Formula  Space group  System  Functional  Remark  Result  lab value
Nb2Co5NiAl4  I4/mmm  -  HSE12s  -  computed band gap Eg 0.00 eV  -
GeSiO₃  Pm3̄m  in the unit cell of GeTiO₃  HSEsol  -  computed band gap Eg 2.47 eV  -
CsCd₄Bi₃  P4/mmm  -  DFT (PBEsol)  -  DOS near EF (about ±0.2 eV) 0.208 states/eV per atom  -
BS (boron monosulfide)  P3̄m1  -  MS2  -  computed minimum direct band gap 3.937 eV  -
SrMgAuSi₂  I4̄m2  -  r2SCAN meta-GGA  -  volume per atom 20.4 Å^3/atom  -
SbGaSe₂Te  R3m  -  r2SCAN+D3(BJ)  -  computed band gap Eg 0.00 eV  -
V₅WFe₄  P4/mmm  -  DFT (PBEsol)  -  maximum site-projected spin moment 0.897 Bohr magnetons; magnetocrystalline anisotropy energy (positive for an easy axis) -0.016 meV per atom; magnetocrystalline anisotropy energy density (positive for an easy axis) -0.212 MJ/m³; local orbital moment on the most magnetic species 0.016 Bohr magnetons; GH 75.10 GPa; polycrystalline Young's modulus (Hill) 203.8 GPa  -
BaFeSbO₆  P312  AFM stacking of FM (0001) layers  OFR2  -  computed band gap Eg 1.04 eV  -
AgInS₂O₈  C2/m  -  r2SCAN meta-GGA  -  photon energy at which the absorption coefficient reaches 10 μm⁻¹ 5.987 eV; reflectivity R(λ = 589 nm) 6.797 %; refractive index at 589 nm 1.705; imaginary refractive index (589 nm) 0.000; refractive index at 193 nm 1.947; imaginary refractive index (193 nm) 0.202  -
HfRh₃B  Pm3̄m  in the unit cell of LaRh₃B  DFT (PBEsol)  -  longitudinal wave velocity of the polycrystalline aggregate 4.760 km/s; transverse wave speed cT in a polycrystalline solid 2.649 km/s; θD^el 355.6 K  -
LaHg₂Tl  Fm3̄m  -  r2SCAN meta-GGA  -  incompressibility 55 GPa  -
WCuRu₃  Cm  -  r2SCAN meta-GGA  -  average distance from the Cu site to its 12 nearest neighbors 2.691 Å  -
BaCdH₄F₈  F222  -  SevenNet-0+D3(BJ) (machine-learned potential)  -  incompressibility 47 GPa  -
Rh₂NiCuAl₄  Amm2  10 GPa  r2SCAN meta-GGA  -  volume per atom 12.2 Å^3/atom  -
MgCu₂SiS₂Se₂  C2  -  DFT (PBEsol)  -  computed minimum direct band gap 1.222 eV  -
Zn₃SeTe₂  C222  -  DFT (PBEsol)  without LO-TO splitting  highest phonon wavenumber at q = 0 (without LO–TO splitting) 211 cm⁻¹  -
Hf2PdNi3Al2  P3m1  -  DFT (PBEsol)  -  computed band gap Eg 0.00 eV  -
ordered AlP₀.₂Sb₀.₈  R3m  (0001)-plane biaxial strain: +1.5%  PET-MAD-S 1.6+D3(BJ) (machine-learned potential)  -  volume per atom 27.8 Å^3/atom  -
Co4Cu3  I4/mmm  -3% uniaxial strain along [100]  DFT (PBEsol)  -  total magnetic moment per atom 0.85 μB per atom  -
ordered K₀.₅Li₀.₅Sn₂Cl₅  I422  4.5 GPa  SevenNet-l3i5 (machine-learned potential)  -  volume per atom 23.3 Å^3/atom  -
Cr2Te3  R-3  -  SevenNet-0 (machine-learned potential)  -  lowest zone-center optical phonon frequency (negative if imaginary) 66.73 cm⁻¹  -
Ca₂Sb₂O₇ (calcium pyroantimonate)  P2₁  -  DFT (PBEsol)  doubtful  orientationally averaged electronic relative permittivity εr,∞ 4.496; zero-frequency electronic refractive index (directional average) 2.120  -
PbFI  -  2D sheet, uniaxial ΔL/L0 = +1% along the in-plane direction orthogonal to a shortest lattice vector  DFT (PBEsol)  -  ionisation energy 6.52 eV  -
AuAg  R3̄m  -  PET-MAD-S 1.6 (machine-learned potential)  -  formation energy from the elements -0.04 eV per atom  Ag0.5Au0.5 (alloy, Fm-3m): formation enthalpy -0.95 kcal/mol (solid solution)